Calculated properties

formula, space group, functional, result
RbLi6B2O6F, "Pnma, orthorhombic", DFT-r2SCAN, shear modulus G 29.6 GPa; E 75.4 GPa; Poisson's ratio (μ) 0.27; density 2.56 g/cm^3; bulk modulus B 53.4 GPa; universal elastic anisotropy (AU) 1.3
Sn12YCa3, "P4/mmm, tetragonal", DFT-r2SCAN, CIE 1976 lightness 92; a* (CIELAB colour) -1; CIELAB b* 4; C* value in CIELAB color space 4
Bi-2212 (Bi2212), "I4/mmm, tetragonal", r²SCAN+rVV10, formation enthalpy -1.89 eV/atom
Ga2Ir3Mn, "Cmmm, orthorhombic", DFT-r2SCAN, 3d orbital population per Mn atom (occupied states) 5.5; band center ε_3d − EF of occupied Mn states -3.10 eV; 5d orbital population per Ir atom (occupied states) 8.1; band center ε_5d − EF of occupied Ir states -3.40 eV; 4s orbital population per Ga atom (occupied states) 1.0; band center ε_4s − EF of occupied Ga states -8.46 eV